Computed values

| Crystal | System | Theory | Remark | Result |
|---|---|---|---|---|
| W-doped Zn2SnO4 (P4122), 12.5% W_Sn, 1.5×10²¹ cm⁻³ | periodic array of neutral dopants, at the undoped r2SCAN lattice, no spin-orbit coupling | HSE06 on r²SCAN geometries | not checked against measurements | electron–dopant scattering potential (rms matrix element × cell volume) for states 0.81 Å⁻¹ apart and 1.69 eV from the band edge 46 eV Å³ |
| CdSe:Al (wurtzite, P6₃mc) with Al replacing 1.39% of the Cd atoms (2.4×10²⁰ cm⁻³) | periodic array of neutral dopants, at the undoped r2SCAN+rVV10 lattice, no spin-orbit coupling | LAK on r²SCAN geometries | not checked against measurements | electron–dopant scattering potential (rms matrix element × cell volume) for states 0.30 Å⁻¹ apart and 0.56 eV from the band edge 130 eV Å³ |
| I-doped InGaZnO4 (R3m, 2.78% of O sites substituted, 1.4×10²¹ cm⁻³) | crystal with Ga and Zn in separate layers, periodic array of neutral dopants, site beside 1 Ga and 3 Zn, at the undoped r2SCAN lattice, no spin-orbit coupling | TASK on r²SCAN geometries | not checked against measurements | electron–dopant scattering potential (rms matrix element × cell volume) for states 0.73 Å⁻¹ apart and 1.51 eV from the band edge 49 eV Å³ |
| B-doped InGaZnO4 (R3m, 11.1% of Ga sites substituted, 1.4×10²¹ cm⁻³) | crystal with Ga and Zn in separate layers, periodic array of neutral dopants, at the undoped r2SCAN lattice, site symmetry m, no spin-orbit coupling | TASK on r²SCAN geometries | not checked against measurements; another form is close in energy, and other methods may prefer it | electron–dopant scattering potential (rms matrix element × cell volume) for states 0.73 Å⁻¹ apart and 1.51 eV from the band edge 54 eV Å³ |
| substitutionally Al-doped MgZnO2 (Pmc21, 12.5% of Mg sites, 2.6×10²¹ cm⁻³) | ordered alloy, periodic array of neutral dopants, at the undoped r2SCAN lattice, no spin-orbit coupling | r²SCAN | not checked against measurements | electron–dopant scattering potential (rms matrix element × cell volume) for states 0.96 Å⁻¹ apart and 1.88 eV from the band edge 17 eV Å³ |
| F-43m GaSb containing 2.7×10²⁰ cm⁻³ of Sn_Ga defects (1.56% of Ga sites) | periodic array of neutral dopants, at the undoped r2SCAN+rVV10 lattice, no spin-orbit coupling | TASK on r²SCAN geometries | not checked against measurements | electron–dopant scattering potential (rms matrix element × cell volume) for states 0.89 Å⁻¹ apart and 0.18 eV from the band edge 86 eV Å³ |
| W-substituted R3m InGaZnO4 (Zn-site fraction 4%, dopant density 4.9×10²⁰ cm⁻³) | crystal with Ga and Zn in separate layers, periodic array of neutral dopants, at the undoped r2SCAN lattice, site symmetry 3m, no spin-orbit coupling | LAK on r²SCAN geometries | not checked against measurements | electron–dopant scattering potential (rms matrix element × cell volume) for states 0.50 Å⁻¹ apart and 0.80 eV from the band edge 73 eV Å³ |
| 2H-phase MoSe2 (P63/mmc) with 1% O-for-Se substitution (dopant concentration 3.2×10²⁰ cm⁻³) | bulk layered crystal, periodic array of neutral dopants, at the undoped r2SCAN+rVV10 lattice, no spin-orbit coupling | r²SCAN on r²SCAN+rVV10 geometries | not checked against measurements | electron–dopant scattering potential (rms matrix element × cell volume) for states 0.76 Å⁻¹ apart and 0.00 eV from the band edge 20 eV Å³ |